Within HSE06, Cd replacing Ge (CdGe) in rutile germanium dioxide in No. 136 (charge -1, spin 1/2, about D2h symmetry) is found to have a total net spin on cadmium atoms of 0.19 electrons, a total net spin on germanium atoms of -0.01 electrons and a total net spin on oxygen atoms of 0.82 electrons.
Within HSE06, Cd on Ga's site next to interstitial F in wurtzite GaN in P63mc (charge -1, spin 1/2, about C1 symmetry) is found to have a total net spin on cadmium atoms of 0.02 electrons, a total net spin on fluorine atoms of 0.04 electrons, a total net spin on gallium atoms of -0.01 electrons and a total net spin on nitrogen atoms of 0.94 electrons.